Calculated properties

Task: estimate the rev-vdW-DF2 result for a CH2CNH surface species on NiSi(010) with Ni and Si in the outermost layer (axis lengths b < a < c).
Answer: intramolecular N–H bond length of the adsorbed species 1.02 angstrom